Within PET-OMat-S (machine-learned potential), a (1 0 0)-oriented surface of epsilon-Cu<sub>3</sub>Sn (space group Pmmn) (6.4 Å thick film) is found to have a surface energy γ of 0.96 J m⁻². A (1 0 0)-oriented surface of tetragonal rutile vanadium dioxide (4.6 Å thick film) was studied in LDA (remark: doubtful: it includes the strain energy of another functional's geometry), where its surface energy γ equals 1.16 J m⁻². A (11-20)-oriented surface of magnesium germanium nitride (MgGeN<sub>2</sub>) (space group R-3m) (7.4 Å thick film) was studied in PET-OMat-S (machine-learned potential), where its surface energy γ equals 1.97 J m⁻². Within optB88-vdW, the (100) surface of IrCoGeSi (space group P21) (9.4 Å film) (remark: doubtful: it includes the strain energy of another functional's geometry) is found to have a surface energy γ of 1.35 J m⁻². Within PET-OMAD-S+D3(BJ) (machine-learned potential), the (11-20) surface of CdZnSSe (space group R3m) (6.1 Å film) is found to have a surface energy γ of 0.67 J m⁻². A (0001)-oriented surface of Fe<sub>2</sub>Ni (space group P-3m1) (4.9 Å thick film) was studied in MACE-MPA-0 (machine-learned potential), where its surface energy γ equals 2.30 J m⁻². The (11-20) surface of BiFeO3 (space group R3c) (10.9 Å film) was studied in GGA-PBEsol (remark: not the ground state; doubtful: the cells may differ in a second way, such as a distortion that only some of them made, so their differences needn't come from the stated change), where its surface energy γ equals 0.86 J m⁻². Within r²SCAN, the (001) surface of galena (PbS) (space group Fm-3m) (15.0 Å film) is found to have a surface energy γ of 0.25 J m⁻².